DFT results

Calculations on the Zn_In defect in rhombohedral InAlO3 (indium aluminum oxide) (R3c, no. 161) (site fraction 1/8) with PW91 (remark: doubtful: the moment doesn't fit the electron count, so bands are partly filled on this k-mesh) yield a calculated max. energy gap near EF of 2.530 eV and a calculated electronic gap between occupied and empty levels of 0.000 eV.
Calculations on trigonal Pd2Ba2LiNaH6 (P-3m1, no. 164) with DFT-PBE yield an average volume per atom of 15.7 Å^3/atom.
Calculations on a (11-20) slab of rhombohedral Hf2CN (R-3m, no. 166) (slab thickness = 4.8 Å) with DFT-r2SCAN yield a D(E) averaged from about 0.2 eV below to about 0.2 eV above EF of 0.394 states/eV per atom.
With DFT-PBE, we obtain for a (11-20) slab of trigonal SrCeO3 (strontium cerium oxide) (P3m1, no. 156) (slab thickness = 7.7 Å) an E_surf of 0.73 J/m².